Calculated properties

formula & space group & system & theory & remark & result \\
\hline
Mn$_{3}$ZnC & Pm$\bar{3}$m & -2.4% (110) biaxial strain & DFT-HSE06 & - & lowest optical phonon at the zone centre (negative if imaginary) 137.6 cm⁻¹ \\
ordered ZrS$_{1.25}$Se$_{0.75}$ & Cm & - & r2SCAN+D3(BJ) & - & density 4.434 g/cm³; mean distance to the nearest neighbour 2.567 Å; lattice constant a 26.02 Å; lattice constant b 3.613 Å; lattice constant c 6.249 Å; β of the conventional cell 103.7 ° \\
PbCdSn2Te4 & P2/m & -2.4% uniaxial strain along [001], other dimensions held & PET-OMat-S (machine-learned potential) & - & energy relative to the unstrained cell 3.760 meV/atom; uniaxial stress, positive in tension -1.566 GPa \\
Al$_{3}$B$_{2}$As$_{5}$ & R3m & -2.4% (10$\bar{1}$0) biaxial strain & PET-OMat-S (machine-learned potential) & - & volume 19.0 Å³ per atom \\
ordered Mg$_{0.25}$Cd$_{0.25}$Zn$_{0.5}$S & R3m & under uniaxial strain of -2.4% in the [11$\bar{2}$0] direction & DFT-HSE06 & - & theoretical smallest direct gap 2.716 eV \\
ordered In$_{0.5}$Ga$_{0.5}$P$_{0.25}$Sb$_{0.25}$As$_{0.5}$ & Pm & - & PET-OMat-S (machine-learned potential) & - & bulk modulus 52 GPa \\
Na$_{2}$TiTeO$_{6}$ & R$\bar{3}$ & - & RPA@r2SCAN & - & formation energy -2.10 eV per atom \\
SrCo2Ga2 & I4/mmm & - & DFT-PBEsol & - & bulk modulus 72 GPa \\
ordered Sn$_{0.8}$Ge$_{0.1}$Si$_{0.1}$ & I$\bar{4}$ & - & PET-OMAD-S (machine-learned potential) & - & volume 31.8 Å³ per atom \\
Al4PAs3 & R3m & - & DFT-r2SCAN & without LO-TO splitting & highest zone-center phonon 442 cm⁻¹ \\
TiCr$_{3}$ & Immm & - & DFT (LDA) & - & formation energy 0.00 eV per atom \\
SrAg$_{2}$Te$_{2}$ & P$\bar{3}$m1 & - & SCAN & doubtful: it includes the strain energy of another functional's geometry & formation energy -0.81 eV per atom \\